DFT results

Crystal  Method  Remark  Result
LaAl0.75Sc0.25O3/LaAlO3 heterojunction (substrate: LaAl0.75Sc0.25O3(001))  a dielectric-dependent hybrid with spin–orbit coupling  this method failed a lab check: barrier for electrons  barrier height for electrons going from LaAl0.75Sc0.25O3 to LaAlO3 -0.394 eV
In0.6875Al0.0625Ga0.25As0.625P0.375/InP on InP(001)  HSE06 with spin–orbit coupling  -  barrier height for electrons going from In0.6875Al0.0625Ga0.25As0.625P0.375 to InP 0.161 eV; barrier height for holes going from In0.6875Al0.0625Ga0.25As0.625P0.375 to InP 0.274 eV; calculated band gap of In0.6875Al0.0625Ga0.25As0.625P0.375 0.949 eV; calculated band gap of InP 1.384 eV